{"compound": "gallium antimonide (GaSb)", "space_group": "F-43m", "system": "substitutional P on the Sb site at the Ga-core 90° Shockley partial, Burgers vector 1/6⟨112⟩, line along ⟨110⟩, glide plane (111), core structure: glide set, with the double-period reconstruction, one defect per 17.3 Å of line", "method": "r2SCAN meta-GGA", "distance between phosphorus and its closest atom in the bulk, charge 0 [Å]": 2.43, "Löwdin atomic charge on P in the bulk (q = 0) [e]": -0.05, "relaxation volume Ω_rel in the bulk for charge state 0 [Å³]": -19.8}